With DFT (r2SCAN), we obtain for Mo substituting for Ru in RuCuAl (F-43m) (25% Mo) a net spin moment of the cell of 2 μB and a largest spin moment on one atom of 0.718 μB.
Calculations on the (110) surface of CrMn2Al (P4/mmm) (8.0 Å film) with PET-OMat-S (machine-learned potential) yield a surface energy of 2.23 J/m2.
With r2SCAN+D3(BJ)-ATM, we obtain for the neutral point defect Va$_{S}$ (site 4 of 5) in TiMo$_{3}$S$_{5}$Se$_{3}$ (Cm) (24-atom cell, from the pure elements) a formation energy of 3.52 eV.
With DFT (r2SCAN), we obtain for Zn$_{2}$VO$_{4}$ (Fd$\bar{3}$m) a largest spin moment on one atom of 1.045 μB.
With DFT (PBEsol), we obtain for Sc$_{2}$S(10$\bar{1}$0) (P6$_{3}$/mmc) (5.9 Å film) a density of states within about 0.2 eV of the Fermi level of 1.240 states/eV per atom.
Calculations on PbSn5S6 (C2/m) with mBEEF yield a formation energy of -0.36 eV/atom.
Calculations on the neutral point defect Pt$_{Sn}$ (9-fold site) in BaPtSn$_{3}$ (I4mm) (25-atom cell, from the pure elements) with rev-vdW-DF2 (remark: doubtful: it includes the strain energy of another functional's geometry) yield a formation energy of -0.06 eV.
With hybrid DFT (HSE06), we obtain for the point defect Ag$_{Hg}$ (site 1 of 3) in BeHg$_{5}$Te$_{6}$ (Cm) (1 in 15) a calculated widest gap near the Fermi level of 0.495 eV and a calculated gap between filled and empty levels of 0.000 eV.
With N12-SX, we obtain for C substituting for P in a sheet of CaPS3 (1 in 6) (remark: doubtful: the cell's symmetry or starting geometry may have kept it from a lower structure) a calculated widest gap near the Fermi level of 2.649 eV, a calculated gap between filled and empty levels of 0.993 eV and a largest spin moment on one atom of 0.201 μB.
With DFT (PBEsol), we obtain for BaSrSH2 (C2/m) a mean electron effective mass of 0.72 m_e.
Calculations on the point defect Ru$_{Mg}$ in AlB2-type magnesium diboride (1 in 18) with vdW-DF3-opt1 (remark: doubtful: it includes the strain energy of another functional's geometry) yield a substitution energy of -0.43 eV.
With DFT (r2SCAN), we obtain for the point defect In$_{Zn}$ in Cd$_{3}$ZnSe$_{3}$Te (Pm) (1 in 4) a substitution energy of 1.24 eV.
Calculations on the point defect C$_{N}$ (6-fold site) in Ba$_{2}$VN$_{3}$ (Cmcm) (1 in 18) with PET-OMat-S (machine-learned potential) yield a substitution energy of 3.12 eV.
With DFT (PBEsol), we obtain for the point defect Ag$_{Au}$ in KAuC$_{2}$ (P4/mmm) (1 in 8) a substitution energy of 0.70 eV.
With DFT (r2SCAN), we obtain for BaSrCd$_{2}$Hg$_{2}$ (Imm2) a density of states within about 0.4 eV of the Fermi level of 0.656 states/eV per atom and an energy of mixing from BaSrHg4 and BaSrCd4 in the F-43m structure of -15.33 meV/atom.
With MACE-MPA-0 (machine-learned potential), we obtain for the point defect Ge$_{Ti}$ (14-fold site) in titanium (P6/mmm) (1 in 36) a substitution energy of -1.11 eV.